Computed values

Within r2SCAN, A15 Cr3Ge is found to have a one-dimensional rms displacement of Cr atoms at 298 K of 0.064 Å and a one-dimensional rms displacement of Ge atoms at 298 K of 0.065 Å.
Within r2SCAN, Mg3B7O13F (R3c, No. 161) is found to have a one-dimensional rms displacement of Mg atoms at 298 K of 0.073 Å, a one-dimensional rms displacement of B atoms at 298 K of 0.061 Å, a one-dimensional rms displacement of O atoms at 298 K of 0.065 Å and a one-dimensional rms displacement of F atoms at 298 K of 0.091 Å.
Rb3OI (P63/mmc) was studied in r²SCAN+rVV10, where its one-dimensional rms displacement of Rb atoms at 298 K equals 0.187 Å, its one-dimensional rms displacement of O atoms at 298 K equals 0.137 Å and its one-dimensional rms displacement of I atoms at 298 K equals 0.174 Å.
La3Ni2B2N3 (I4/mmm, No. 139) was studied in r2SCAN, where its one-dimensional rms displacement of La atoms at 298 K equals 0.068 Å, its one-dimensional rms displacement of Ni atoms at 298 K equals 0.071 Å, its one-dimensional rms displacement of B atoms at 298 K equals 0.077 Å and its one-dimensional rms displacement of N atoms at 298 K equals 0.085 Å.